Simulation summary

Within HSE06, the O interstitial (Oᵢ) in w-AlN (N↑ − N↓ equivalent to 0 μB at q = 0 and 1 μB at q = -1) (remark: one charge is never the lowest (negative U); from an extrapolated curve; such values missed their lab check) is found to have a structural relaxation energy of the q = -1 state from the atomic positions of the q = 0 state of 4.55 eV.
Al on Si's site next to As on Si's site in alpha-quartz SiO2 (space group P3221) (net spin 0 μB at charge 0 and 1 μB at charge -1) was studied in DD-r2SCAN (remark: one charge is never the lowest (negative U); such values missed their lab check), where its structural relaxation energy of the q = 0 state from the atomic positions of the q = -1 state equals 3.22 eV, its Huang-Rhys parameter for charge state 0, from the relaxed geometry of charge state -1 equals 88, its ħω_eff, charge state q = 0, along the 0/-1 configuration coordinate equals 34 meV, its structural relaxation energy of the q = -1 state from the atomic positions of the q = 0 state equals 2.86 eV, its Huang-Rhys parameter for charge state -1, from the relaxed geometry of charge state 0 equals 69 and its ħω_eff, charge state q = -1, along the 0/-1 configuration coordinate equals 38 meV.
Within HSE06, Ge incorporated on the B sublattice (GeB) in cubic BAs (N↑ − N↓ equivalent to 0 μB at q = +1 and 1 μB at q = 0) (remark: such values missed their lab check) is found to have a structural relaxation energy of the q = +1 state from the atomic positions of the q = 0 state of 0.02 eV, a Huang-Rhys parameter for charge state +1, from the relaxed geometry of charge state 0 of 0.59, a ħω_eff, charge state q = +1, along the +1/0 configuration coordinate of 36 meV, a structural relaxation energy of the q = 0 state from the atomic positions of the q = +1 state of 0.02 eV, a Huang-Rhys parameter for charge state 0, from the relaxed geometry of charge state +1 of 0.57 and a ħω_eff, charge state q = 0, along the +1/0 configuration coordinate of 33 meV.
Within r²SCAN, Re incorporated on the Zn sublattice (ReZn) in zincite (ZnO) (N↑ − N↓ equivalent to 1 μB at q = +4 and 2 μB at q = +3) (remark: an unsure charge correction; one charge would lose its carrier to a band; from an extrapolated curve; such values missed their lab check) is found to have a structural relaxation energy of the q = +4 state from the atomic positions of the q = +3 state of 0.73 eV and a Huang-Rhys parameter for charge state +4, from the relaxed geometry of charge state +3 of 25.
A Fe–H defect pair (Fe_Ga–Hᵢ) in beta-Ga₂O₃ (space group C2/m, no. 12) (6-fold O-coordinated Ga site, mean distance 2.00 Å, total magnetic moment 4 μB for q = +2 and 5 μB for q = +1) was studied in r²SCAN (remark: the pair isn't bound at some charges; from an extrapolated curve; such values missed their lab check), where its structural relaxation energy of the q = +2 state from the atomic positions of the q = +1 state equals 0.94 eV and its Huang-Rhys parameter for charge state +2, from the relaxed geometry of charge state +1 equals 20.
Within HISS, Al on Si's site next to Si on N's site in β-Si3N4 (space group P63/m) (on the N site with 3 Si neighbours at a mean 1.74 Å, net spin 1 μB at charge -1 and 0 μB at charge -2) (remark: one charge is never the lowest (negative U); the pair isn't bound at some charges; such values missed their lab check) is found to have a structural relaxation energy of the q = -1 state from the atomic positions of the q = -2 state of 1.06 eV, a Huang-Rhys parameter for charge state -1, from the relaxed geometry of charge state -2 of 35, a ħω_eff, charge state q = -1, along the -1/-2 configuration coordinate of 26 meV, a structural relaxation energy of the q = -2 state from the atomic positions of the q = -1 state of 1.11 eV, a Huang-Rhys parameter for charge state -2, from the relaxed geometry of charge state -1 of 37 and a ħω_eff, charge state q = -2, along the -1/-2 configuration coordinate of 26 meV.
A Sn–H defect pair (Sn_Hf–Hᵢ) in monoclinic HfO₂ (space group P2₁/c, no. 14) (net magnetization 0 μB (q = -1), 1 μB (q = -2), metastable geometry for q = -1) was studied in HISS (remark: one charge is never the lowest (negative U); the pair isn't bound at some charges; from an extrapolated curve; such values missed their lab check), where its structural relaxation energy of the q = -2 state from the atomic positions of the q = -1 state equals 1.33 eV and its Huang-Rhys parameter for charge state -2, from the relaxed geometry of charge state -1 equals 34.
Within HSE06, Se incorporated on the O sublattice (SeO) in c-In₂O₃ (N↑ − N↓ equivalent to 0 μB at q = +4 and 1 μB at q = +3) (remark: it has rearranged away from the named sites; one charge is never the lowest (negative U); from an extrapolated curve; such values missed their lab check) is found to have a structural relaxation energy of the q = +3 state from the atomic positions of the q = +4 state of 1.69 eV and a Huang-Rhys parameter for charge state +3, from the relaxed geometry of charge state +4 of 72.
Y on Al's site next to a vacancy of O in alpha-Al2O3 (space group R-3c) (net spin 0 μB at charge +2 and 1 μB at charge +1, in a metastable form at charge +2) was studied in r²SCAN (remark: such values missed their lab check), where its structural relaxation energy of the q = +2 state from the atomic positions of the q = +1 state equals 1.35 eV, its Huang-Rhys parameter for charge state +2, from the relaxed geometry of charge state +1 equals 21, its ħω_eff, charge state q = +2, along the +2/+1 configuration coordinate equals 54 meV, its structural relaxation energy of the q = +1 state from the atomic positions of the q = +2 state equals 1.36 eV, its Huang-Rhys parameter for charge state +1, from the relaxed geometry of charge state +2 equals 21 and its ħω_eff, charge state q = +1, along the +2/+1 configuration coordinate equals 56 meV.
An As–vacancy defect pair (AsSi–VSi) in 4H-SiC (space group P6₃mc, no. 186) (kk configuration on Si sites, total magnetic moment 2 μ_B for q = -1 and 1 μ_B for q = -2) was studied in DD-r2SCAN (remark: the spin is unsure; such values missed their lab check), where its structural relaxation energy of the q = -1 state from the atomic positions of the q = -2 state equals 0.37 eV, its Huang-Rhys parameter for charge state -1, from the relaxed geometry of charge state -2 equals 5.0, its ħω_eff, charge state q = -1, along the -1/-2 configuration coordinate equals 65 meV, its structural relaxation energy of the q = -2 state from the atomic positions of the q = -1 state equals 0.38 eV, its Huang-Rhys parameter for charge state -2, from the relaxed geometry of charge state -1 equals 5.0 and its ħω_eff, charge state q = -2, along the -1/-2 configuration coordinate equals 68 meV.
Fe incorporated on the Zn sublattice (FeZn) in cubic ZnSe (N↑ − N↓ equivalent to 5 μB at q = +1 and 4 μB at q = 0) was studied in r²SCAN (remark: such values missed their lab check), where its structural relaxation energy of the q = +1 state from the atomic positions of the q = 0 state equals 0.20 eV, its Huang-Rhys parameter for charge state +1, from the relaxed geometry of charge state 0 equals 8.4, its ħω_eff, charge state q = +1, along the +1/0 configuration coordinate equals 21 meV, its structural relaxation energy of the q = 0 state from the atomic positions of the q = +1 state equals 0.21 eV, its Huang-Rhys parameter for charge state 0, from the relaxed geometry of charge state +1 equals 8.5 and its ħω_eff, charge state q = 0, along the +1/0 configuration coordinate equals 23 meV.
Pb incorporated on the Zn sublattice (PbZn) in zinc-blende ZnS (space group F-43m, no. 216) (N↑ − N↓ equivalent to 0 μB at q = +2 and 1 μB at q = +1) was studied in HSE06 (remark: such values missed their lab check), where its structural relaxation energy of the q = +2 state from the atomic positions of the q = +1 state equals 0.52 eV, its Huang-Rhys parameter for charge state +2, from the relaxed geometry of charge state +1 equals 16, its ħω_eff, charge state q = +2, along the +2/+1 configuration coordinate equals 32 meV, its structural relaxation energy of the q = +1 state from the atomic positions of the q = +2 state equals 0.60 eV, its Huang-Rhys parameter for charge state +1, from the relaxed geometry of charge state +2 equals 19 and its ħω_eff, charge state q = +1, along the +2/+1 configuration coordinate equals 31 meV.
Within HSE06, a Zn–Cu defect pair (Zn_Si–Cuᵢ) in Si-I (N↑ − N↓ equivalent to 2 μB at q = +1 and 1 μB at q = 0) (remark: the spin is unsure; such values missed their lab check) is found to have a structural relaxation energy of the q = +1 state from the atomic positions of the q = 0 state of 0.09 eV, a Huang-Rhys parameter for charge state +1, from the relaxed geometry of charge state 0 of 4.8, a ħω_eff, charge state q = +1, along the +1/0 configuration coordinate of 20 meV, a structural relaxation energy of the q = 0 state from the atomic positions of the q = +1 state of 0.11 eV, a Huang-Rhys parameter for charge state 0, from the relaxed geometry of charge state +1 of 5.1 and a ħω_eff, charge state q = 0, along the +1/0 configuration coordinate of 22 meV.
N incorporated on the O sublattice (NO) in anatase TiO₂ (N↑ − N↓ equivalent to 0 μB at q = +7 and 1 μB at q = +6) was studied in HSE06 (remark: it has rearranged away from the named sites; the same atoms are lower as another defect; one charge is never the lowest (negative U); an unsure charge correction; from an extrapolated curve; such values missed their lab check), where its structural relaxation energy of the q = +6 state from the atomic positions of the q = +7 state equals 1.77 eV.
Within r²SCAN, Ir incorporated on the Ge sublattice (IrGe) in rutile GeO₂ (N↑ − N↓ equivalent to 2 μB at q = +1 and 1 μB at q = 0) (remark: such values missed their lab check) is found to have a structural relaxation energy of the q = +1 state from the atomic positions of the q = 0 state of 0.66 eV, a Huang-Rhys parameter for charge state +1, from the relaxed geometry of charge state 0 of 8.6, a ħω_eff, charge state q = +1, along the +1/0 configuration coordinate of 65 meV, a structural relaxation energy of the q = 0 state from the atomic positions of the q = +1 state of 0.67 eV, a Huang-Rhys parameter for charge state 0, from the relaxed geometry of charge state +1 of 8.7 and a ħω_eff, charge state q = 0, along the +1/0 configuration coordinate of 67 meV.
Within r²SCAN, a vacancy–H defect pair (V_O–Hᵢ) in HfZrO₄ (space group Pc, no. 7) (O site, CN = 1 Hf + 2 Zr, ⟨d⟩ = 2.11 Å, M = 1 μB (q = -2) and 0 μB (q = -3)) (remark: one charge would lose its carrier to a band; such values missed their lab check) is found to have a structural relaxation energy of the q = -2 state from the atomic positions of the q = -3 state of 0.94 eV, a Huang-Rhys parameter for charge state -2, from the relaxed geometry of charge state -3 of 34, a ħω_eff, charge state q = -2, along the -2/-3 configuration coordinate of 21 meV and a ħω_eff, charge state q = -3, along the -2/-3 configuration coordinate of 19 meV.
A vacancy–O defect pair (V_Ge–Oᵢ) in Ge-I (N↑ − N↓ equivalent to 0 μB at q = 0 and 1 μB at q = -1) was studied in r²SCAN (remark: depends on the cell's size; such values missed their lab check), where its structural relaxation energy of the q = 0 state from the atomic positions of the q = -1 state equals 0.06 eV, its Huang-Rhys parameter for charge state 0, from the relaxed geometry of charge state -1 equals 5.5, its ħω_eff, charge state q = 0, along the 0/-1 configuration coordinate equals 11 meV, its structural relaxation energy of the q = -1 state from the atomic positions of the q = 0 state equals 0.07 eV, its Huang-Rhys parameter for charge state -1, from the relaxed geometry of charge state 0 equals 6.3 and its ħω_eff, charge state q = -1, along the 0/-1 configuration coordinate equals 12 meV.
Within HISS, N on O's site in monoclinic ZrO2 (space group P21/c) (on the O site with 3 Zr neighbours at a mean 2.09 Å, net spin 0 μB at charge +3 and 1 μB at charge +2, in a metastable form at charge +2) (remark: one charge is never the lowest (negative U); the spin is unsure; a lower electronic state was found; such values missed their lab check) is found to have a structural relaxation energy of the q = +3 state from the atomic positions of the q = +2 state of 2.26 eV.
Within r²SCAN, Sn on C's site next to a vacancy of C in C (space group Fd-3m) (net spin 2 μB at charge 0 and 1 μB at charge -1) (remark: such values missed their lab check) is found to have a structural relaxation energy of the q = 0 state from the atomic positions of the q = -1 state of 0.02 eV, a Huang-Rhys parameter for charge state 0, from the relaxed geometry of charge state -1 of 0.19, a ħω_eff, charge state q = 0, along the 0/-1 configuration coordinate of 116 meV, a ħω_eff, charge state q = -1, along the 0/-1 configuration coordinate of 115 meV and a spectral width of the emission at T = 0 K (h⁺ capture, initial q = -1) of 0.12 eV.
Interstitial H next to interstitial N in wurtzite GaN (space group P63mc) (net spin 0 μB at charge +2 and 1 μB at charge +1) was studied in HSE06 (remark: the pair isn't bound at some charges; such values missed their lab check), where its structural relaxation energy of the q = +2 state from the atomic positions of the q = +1 state equals 0.77 eV, its Huang-Rhys parameter for charge state +2, from the relaxed geometry of charge state +1 equals 23, its ħω_eff, charge state q = +2, along the +2/+1 configuration coordinate equals 29 meV, its structural relaxation energy of the q = +1 state from the atomic positions of the q = +2 state equals 1.08 eV, its Huang-Rhys parameter for charge state +1, from the relaxed geometry of charge state +2 equals 26 and its ħω_eff, charge state q = +1, along the +2/+1 configuration coordinate equals 39 meV.
Within r²SCAN, Cu incorporated on the Y sublattice (CuY) in cubic Y₂O₃ (Y site with 6 O ligands, mean bond length 2.28 Å, net spin moment 1 μB when the charge is +1 and 2 μB when it is 0, metastable geometry at charge 0) (remark: a lower electronic state was found; from an extrapolated curve; such values missed their lab check) is found to have a structural relaxation energy of the q = +1 state from the atomic positions of the q = 0 state of 0.94 eV.
Within HSE06, Cr incorporated on the Si sublattice (CrSi) in sinoite (Si₂N₂O) (N↑ − N↓ equivalent to 3 μB at q = -1 and 4 μB at q = -2) (remark: such values missed their lab check) is found to have a structural relaxation energy of the q = -1 state from the atomic positions of the q = -2 state of 1.01 eV, a Huang-Rhys parameter for charge state -1, from the relaxed geometry of charge state -2 of 17, a ħω_eff, charge state q = -1, along the -1/-2 configuration coordinate of 50 meV, a structural relaxation energy of the q = -2 state from the atomic positions of the q = -1 state of 0.96 eV, a Huang-Rhys parameter for charge state -2, from the relaxed geometry of charge state -1 of 18 and a ħω_eff, charge state q = -2, along the -1/-2 configuration coordinate of 45 meV.
C on S's site in 2H-WS2 (space group P63/mmc) (net spin 0 μB at charge 0 and 1 μB at charge -1) was studied in r²SCAN (remark: such values missed their lab check), where its structural relaxation energy of the q = 0 state from the atomic positions of the q = -1 state equals 0.06 eV, its Huang-Rhys parameter for charge state 0, from the relaxed geometry of charge state -1 equals 2.0, its ħω_eff, charge state q = 0, along the 0/-1 configuration coordinate equals 31 meV, its structural relaxation energy of the q = -1 state from the atomic positions of the q = 0 state equals 0.07 eV, its Huang-Rhys parameter for charge state -1, from the relaxed geometry of charge state 0 equals 2.0 and its ħω_eff, charge state q = -1, along the 0/-1 configuration coordinate equals 33 meV.
S on As's site next to interstitial H in zinc-blende GaAs (space group F-43m) (net spin 0 μB at charge +2 and 1 μB at charge +1, in a metastable form at charge +2) was studied in r²SCAN (remark: one charge is never the lowest (negative U); the pair isn't bound at some charges; such values missed their lab check), where its structural relaxation energy of the q = +2 state from the atomic positions of the q = +1 state equals 0.65 eV, its Huang-Rhys parameter for charge state +2, from the relaxed geometry of charge state +1 equals 23, its ħω_eff, charge state q = +2, along the +2/+1 configuration coordinate equals 29 meV, its structural relaxation energy of the q = +1 state from the atomic positions of the q = +2 state equals 0.56 eV, its Huang-Rhys parameter for charge state +1, from the relaxed geometry of charge state +2 equals 23 and its ħω_eff, charge state q = +1, along the +2/+1 configuration coordinate equals 25 meV.
Within r2SCAN+rVV10 with HSE06 band edges, Ag incorporated on the Sb sublattice (AgSb) in stibnite (Sb₂S₃) (4c site, 6-fold coordinated by sulfur, average site–S distance 2.84 Å) (remark: a charge may not be stable; unreliable, as a larger cell changes the relaxation energy greatly) is found to have a relaxation energy E_rel (electron capture, initial charge -1) of 0.34 eV and a ⟨ħω⟩ (e⁻ capture, initial q = -1) of 23 meV.
Within HISS, Ir incorporated on the Sn sublattice (IrSn) in rutile SnO₂ (N↑ − N↓ equivalent to 2 μB at q = +1 and 1 μB at q = 0) (remark: such values missed their lab check) is found to have a structural relaxation energy of the q = +1 state from the atomic positions of the q = 0 state of 0.76 eV, a Huang-Rhys parameter for charge state +1, from the relaxed geometry of charge state 0 of 12, a ħω_eff, charge state q = +1, along the +1/0 configuration coordinate of 55 meV, a structural relaxation energy of the q = 0 state from the atomic positions of the q = +1 state of 0.77 eV, a Huang-Rhys parameter for charge state 0, from the relaxed geometry of charge state +1 of 12 and a ħω_eff, charge state q = 0, along the +1/0 configuration coordinate of 55 meV.
Within HISS, a vacancy of Se in 2H-WSe2 (space group P63/mmc) (net spin 0 μB at charge 0 and 1 μB at charge -1) (remark: such values missed their lab check) is found to have a structural relaxation energy of the q = 0 state from the atomic positions of the q = -1 state of 0.12 eV, a Huang-Rhys parameter for charge state 0, from the relaxed geometry of charge state -1 of 8.4, a ħω_eff, charge state q = 0, along the 0/-1 configuration coordinate of 14 meV, a structural relaxation energy of the q = -1 state from the atomic positions of the q = 0 state of 0.13 eV, a Huang-Rhys parameter for charge state -1, from the relaxed geometry of charge state 0 of 9.0 and a ħω_eff, charge state q = -1, along the 0/-1 configuration coordinate of 14 meV.